NiMn$_2$Te$_4$ [Fd$\bar{3}$m] (double counting: fixed, kelvin: 600, wavelength: 532) was studied in r2SCAN+DMFT at 600 K with no U on the anions and a fixed double counting, paramagnetic, from the conductivity under 0.5 eV, where its DMFT plasma energy from the partial conductivity sum rule with a cutoff of 0.5 eV equals 3.34 eV.
Within r2SCAN+DMFT at 600 K with no U on the anions, paramagnetic, from the conductivity under 0.5 eV, SmTi$_4$N$_6$ [Cmcm] is found to have a DMFT plasma energy from the partial conductivity sum rule with a cutoff of 0.5 eV of 2.61 eV.
Within r2SCAN+DMFT at 600 K with no U on the anions, paramagnetic, from the conductivity under 0.5 eV, Ti$_6$ON [P$\bar{3}$1c] is found to have a DMFT plasma energy from the partial conductivity sum rule with a cutoff of 0.5 eV of 2.77 eV.
Mn$_3$Al$_2$B$_2$ [Cmmm] was studied in r2SCAN+DMFT at 600 K with a fixed double counting, paramagnetic, from the conductivity under 0.5 eV, where its DMFT plasma energy from the partial conductivity sum rule with a cutoff of 0.5 eV equals 3.26 eV.
Within r2SCAN+DMFT at 600 K with no U on the anions, paramagnetic, from the conductivity under 0.5 eV, ScTi$_2$N$_2$ [Immm] is found to have a DMFT plasma energy from the partial conductivity sum rule with a cutoff of 0.5 eV of 4.04 eV.
Fe$_3$GaSi$_2$ [P$\bar{3}$m1] (double counting: fixed, bands: r2scan, kelvin: 600, wavelength: 5000) was studied in r2SCAN+DMFT at 600 K with a fixed double counting, paramagnetic, from the conductivity under 0.5 eV, where its DMFT plasma energy from the partial conductivity sum rule with a cutoff of 0.5 eV equals 4.35 eV.
Within r2SCAN+DMFT at 600 K with a fixed double counting, paramagnetic, from the conductivity under 0.5 eV, V$_2$MnB$_2$ [P4/mbm] is found to have a DMFT plasma energy from the partial conductivity sum rule with a cutoff of 0.5 eV of 4.43 eV.
Within r2SCAN+DMFT at 600 K with a fixed double counting, paramagnetic, from the conductivity under 0.5 eV, Fe$_7$Rh [Im$\bar{3}$m] is found to have a DMFT plasma energy from the partial conductivity sum rule with a cutoff of 0.5 eV of 5.41 eV.
ordered Mg$_{0.5}$Zn$_{0.5}$Co$_2$ [F$\bar{4}$3m] (double counting: fixed, bands: r2scan, kelvin: 600, wavelength: 5000) was studied in r2SCAN+DMFT at 600 K with a fixed double counting, paramagnetic, from the conductivity under 0.5 eV, where its DMFT plasma energy from the partial conductivity sum rule with a cutoff of 0.5 eV equals 5.05 eV.
Within r2SCAN+DMFT at 600 K with no U on the anions, paramagnetic, from the conductivity under 0.5 eV, Ti4BN2 [Cmcm] is found to have a DMFT plasma energy from the partial conductivity sum rule with a cutoff of 0.5 eV of 3.63 eV.
Within r2SCAN+DMFT at 600 K with no U on the anions, paramagnetic, from the conductivity under 0.5 eV, HfTi$_4$N$_4$ [I4/m] is found to have a DMFT plasma energy from the partial conductivity sum rule with a cutoff of 0.5 eV of 4.74 eV.
Within r2SCAN+DMFT at 600 K with no U on the anions, paramagnetic, from the conductivity under 0.5 eV, MgTi$_4$N$_5$ [C2/m] (double counting: following, bands: r2scan, kelvin: 600, wavelength: 5000) is found to have a DMFT plasma energy from the partial conductivity sum rule with a cutoff of 0.5 eV of 4.93 eV.